Simulation summary

We ran band alignment (HSE06, as a correction to r2SCAN+rVV10) on the (010) facet of MgCd2ZnGe4N8 in P1 (against: water) (remark: about 0.5 eV less on a face of like energy) and found that its energy difference EC − E(H⁺/H₂) at pH 7 (HSE06, vacuum scale) is 0.82 eV and its lower of the HER and OER driving forces at pH 7 for the most stable facet (HSE06) is 0.82 eV.
When Sm3InS6 in Pnnm is calculated with r2SCAN, the formation energy is -1.99 eV atom⁻¹.
We ran HSE06 on Ge2Si17 in Imma and found that its volume is 20.4 A^3/atom.
We ran HSE06 on K2Na4Sr12O15 in I4/mmm and found that its calculated VBM–CBM gap is 3.40 eV.
We ran r2SCAN on γ′-TaCo3 and found that its maximum local magnetic moment is 0.84 μ_B, its net magnetization is 0.45 T, its abs(P(EF)) is 92 % and its energy of the lowest non-ferromagnetic order relative to the ferromagnetic state is 24 meV per magnetic atom.
We ran r2SCAN+U+rVV10 on Co3Si4O10Cl2 in C2/m and found that its mass per unit volume is 3.75 g/cm³ and its energy relative to the most stable decomposition products is 6 meV atom⁻¹.
We ran r2SCAN+rVV10 on Cu2NS4 in C2/m and found that its volume is 17.1 A^3/atom.
We ran HSE06 on LiCuHgSiS4 in I-4 and found that its formation energy is -0.74 eV atom⁻¹.
We ran PBEsol on Rh2Au2Hg2Cd3 in Cmmm and found that its bulk modulus B is 121 GPa.
We ran r2SCAN on Sr3C4Te in C2/m and found that its bulk modulus B is 43 GPa.
When SrBi2O2F4 in I4/mmm is calculated with r2SCAN+rVV10, the mass per unit volume is 7.40 g/cm³, the energy relative to the most stable decomposition products is 22 meV atom⁻¹ and the cohesive energy Ec is 4.56 eV atom⁻¹.
We ran r2SCAN on HfMoSi2N5 in R3m and found that its volume is 10.7 A^3/atom.